Computed values

Crystal & Space group & System & Functional & Remark & Result \\
\hline
the reaction CH3CH2CH2* → CH3CHCH2* + H* on Ir(211) & - & - & r2SCAN+rVV10//rev-vdW-DF2 & the same calculation in rev-vdW-DF2 missed its lab check & activation barrier from the adsorbed reactant 0.16 eV \\
RhAl & Pm-3m & isolated 1.94 nm thick (100) slab, 13 atomic planes thick, aluminum outermost on each side & r2SCAN & magnetic here, unlike the bulk, perhaps spuriously & largest atomic magnetic moment 0.28 μB; lowest atomic magnetic moment (negative if opposed to the largest) 0.00 μB; net sum of the atomic magnetic moments (per 13-atom cell) 0.96 μB \\
gas-phase dissociation Mo(CO)3(PMe3) → Mo(CO)2(PMe3) + CO & - & - & B2GP-PLYP-D3(BJ)//ωB97X-D3(BJ) & not checked against measurements & bond dissociation energy at 0 K 1.94 eV \\
AlN (wurtzite), Cr content 4.17% of cation sites & - & σ = 0, single SQS configuration, Al46Cr2N48 & LDA & the same calculation in HSE06 missed its lab check & computed band gap (counting any defect levels) 0.00 eV \\
L12 NbZn3 & Pm-3m & J ∥ [10-1] on (111), single crystal, Fuchs-Sondheimer-type diffuse surfaces with p = 0 & r2SCAN + a Boltzmann size-effect model & not checked against measurements; its bulk resistivity comes from a calculation that missed its lab check & square-wire resistivity at 295 K (5 nm wide) 33.5 μΩ cm; square-wire resistivity at 295 K (10 nm wide) 23.4 μΩ cm; square-wire resistivity at 295 K (20 nm wide) 17.7 μΩ cm \\
amorphous In-Ga-Zn oxide (In:Ga:Zn = 2:1:1) & - & Zn atom (bonded to 4 O; 3.17 Å from the defect) at an O vacancy holding one H (charge +1; as H on metal; the missing O was bonded to 1 In and 2 Ga; nearest metals Ga at 1.8 Å, In at 2.0 Å, Ga at 2.7 Å, Zn at 3.2 Å and In at 3.3 Å) & r2SCAN & not checked against measurements; a learned potential made the glass; without the cell's charged background, about 0.2 eV higher per unit of positive charge; with the core hole its sign may differ & initial-state Zn 1s binding-energy shift (relative to its element's mean in the defect-free film) 0.17 eV; initial-state Zn 1s binding-energy shift (relative to the same atom without the defect) -0.03 eV \\
reaction Al(CH3CH(CH2)CH3)2(CH3)* → Al(CH3CH(CH2)CH3)(CH3)* + CH3CH(CH2)CH3* on Al-terminated γ-TiAl(110) & - & - & r2SCAN+rVV10//rev-vdW-DF2 & the same calculation in rev-vdW-DF2 missed its lab check; the slab's lower magnetic state isn't used & activation barrier from the adsorbed reactant 0.15 eV; energy of the transition state relative to the gas-phase reactant -1.23 eV \\
Ge in place of one Ti atom 1.8 Å below the Si-terminated C54-TiSi2(111) surface & - & axes a < b < c, Ge relaxes off the site & rev-vdW-DF2 & this method missed its lab check on pure metals; the clean surface is partly reconstructed & substitution energy (Ge taken from solid Ge, Ti returned to solid Ti) 2.97 eV; segregation energy (from the like site 4.7 Å deep, negative if this site is favored) -1.30 eV \\
the gas-phase dissociation ZnCl(NC4H8)⁺ → ZnCl + NC4H8⁺ (rearranged) & - & ligand: pyrrolidino & ωB97M-V//ωB97X-D3(BJ) & not checked against measurements & dissociation energy at 0 K 0.40 eV \\
amorphous In-Ga-Zn oxide (In:Ga:Zn = 4:2:3) & - & Zn atom (bonded to 4 O; 3.32 Å from the defect) at an O vacancy (charge 0; the missing O was bonded to 3 In and 1 Zn; nearest metals Zn at 1.8 Å, In at 2.1 Å, In at 2.6 Å, In at 2.7 Å and Ga at 3.1 Å) & r2SCAN & such values missed their lab check; a learned potential made the glass & quadrupole coupling C_Q of ⁶⁷Zn -15.1 MHz; field-gradient asymmetry η 0.57 \\
Si & Fd-3m & cleavage fracture along a (111) sheet of N_i defects, Γ_N = 1.95 nm⁻² (1 per 4 primitive 2D cells), cell charge q = 0, cleaved between atomic planes spaced by 2.36 Å & r2SCAN & not checked against measurements & change in the rigid work of separation per N atom (from the pure crystal's) -0.19 eV; peak traction (in rigid separation) 24.4 GPa; relative change in the peak traction (from the pure crystal's) 9.8 % \\
initially bare bixbyite In2O3(111), after replacing 5.1 O per nm² by S & - & reaction O(surface) + 1/2 S2(g) → S(surface) + 1/2 O2(g), A = 1.78 nm² per surface cell & RPBE//r2SCAN+rVV10 & not checked against measurements & mean reaction energy (from zero up to this coverage) 0.74 eV \\
initially clean (010) facet of α-phase MoO3 with HF adsorbed to a surface density of 5.4 × 10¹⁴ molecules/cm² & - & A = 1.29 nm² per surface cell & r2SCAN+rVV10 & a rebuilt layer, which a real surface needn't reach; the slab may be too thin & number of broken back bonds in the cell 6 \\
the aqueous cleavage of the Si-O bond of Si(CH(CH3)2)(OH)2-OSiH3 (a cluster model of a low-k film or a silane's monolayer) by water (helped by H3PO4) & - & 3 further explicit waters, etchant at 1 mol/L, associative path & PBE0-D3(BJ)/SMD//B3LYP-D4 & this method missed its lab check; in ωB97M-V/SMD it lies below a neighboring minimum, so is no barrier from that side & Gibbs energy of the second transition state relative to the separated reactants (Si-O breaks and H transfer, 25 °C) 87.6 kJ/mol \\
V_O in a-In-Ga-Zn-O (In:Ga:Zn = 2:3:1) & - & realization no. 4 of the 174-atom cell & HSE06 (relaxed in HSE06) & a learned potential made the glass; not checked against measurements; corrected for the glass's own relaxation & long-range migration barrier from the deepest site (charge +2) 1.22 eV \\
single CO molecule on a pristine freestanding hexagonal SiO2 bilayer & - & - & r2SCAN+rVV10 & r2SCAN+rVV10 missed its lab check on the few such cases measured & energy relative to the free gas (at the transition state for passing through) 0.64 eV; adsorption energy (in its physisorption well, negative if bound) -0.124 eV; energy relative to the free gas (in its well within the opening) -0.056 eV; barrier to pass through the sheet from its physisorption well 0.76 eV; barrier from its well within the opening to the highest point of its way through 0.69 eV \\
(2×2)-O/Ru(0001) (0.25 ML, hcp hollow) & - & O atom (bonded to Ru, and to 3 Ru of the surface; one of 2 alike) of intact adsorbed RuO4, 0.99 nm⁻² coverage & PBEsol ΔSCF on r2SCAN+rVV10 geometries & not checked against measurements; partly dissociated, with a bond stretched by over 18%; at best metastable, as a reacted form is lower & core-level O 1s binding-energy shift (relative to O bonded to Ru in gaseous RuO4, after adding the adsorbate-free surface's work function) -3.44 eV \\
F on O's site in a stack of monoclinic ZrO2(010) between TiN(001) electrodes with 5.5 more O per nm² & - & 7.3 Å from the electrode's outer plane at interface 1, in the monoclinic ZrO2, at a site bonded to 3 Zr, 9.2×10¹³ per cm² & r2SCAN & one site in one model; not checked against measurements & formation energy at the electrode's Fermi level (against F2 molecules and O2 molecules) -0.37 eV \\
wurtzite AlN co-doped with 25% Mg and 25% Zr on the cation sublattice, with the dopants filling adjacent basal planes one after another & - & no applied stress or strain, modeled with an Al24Mg12Zr12N48 cell & PBEsol & not checked against measurements & lattice constant a 3.277 Å; lattice constant c 5.247 Å \\
the aqueous equilibrium [InCl(H2O)5]²⁺ ⇌ [InCl(OH)(H2O)4]⁺ + H⁺ & - & - & ωB97M-V/SMD//B3LYP-D4 with no outer waters and a literature proton hydration energy & this method missed its lab check; the method's mean absolute error on like measurements is 4.1 log units & pKa at 25 °C 0.4; standard Gibbs energy of reaction at 25 °C 2.2 kJ/mol \\
one Al atom on free-standing monolayer 1H-TaS2 with one Ta vacancy & - & where it lands & rev-vdW-DF2 & - & Bader charge of Al 2.21 e; Hirshfeld moment of Al 0.00 μB; net spin moment 0 μB; shortest Al-S distance 2.25 Å \\
amorphous InGaZnO4 & - & O atom (bonded to 1 In and 2 Ga; to 1 In, 2 Ga and 1 Zn without the defect; 3.87 Å from the defect) at interstitial H (charge -1; as a hydroxyl; nearest metals Zn at 2.4 Å, Ga at 2.5 Å, Ga at 2.5 Å, In at 2.7 Å and Zn at 3.2 Å) & r2SCAN & not checked against measurements; a learned potential made the glass; metals trap two of the electrons, and in HSE06 such forms are almost never as stable as charge +1; includes a lasting rearrangement of the glass; without the cell's charged background, about 0.2 eV higher per unit of positive charge; with the core hole its sign may differ & initial-state O 1s binding-energy shift (relative to its element's mean in the defect-free film) 0.24 eV; initial-state O 1s binding-energy shift (relative to the same atom without the defect) 0.31 eV \\
fluorinated α-Al2O3(0001) with 15.3 F/nm² & - & reaction Al(OCH3)3* → Al vacancy + Al(OCH3)3(g) at a top Al atom (originally bonded to 3 O and 3 F), A = 1.37 nm² per surface cell & rev-vdW-DF2//r2SCAN+rVV10 & not checked against measurements; a state may be metastable & desorption energy of the etch product 4.62 eV \\
Co-site Ag at the Σ11 symmetric tilt grain boundary with (113) boundary plane and [1-10] tilt axis in fluorite CoSi2 & - & substitutional at a Co site 3.6 Å from the GB plane, one solute per 0.94 nm² & r2SCAN & not checked against measurements & segregation energy from a substitutional site in bulk CoSi2 (negative if bound) -0.14 eV \\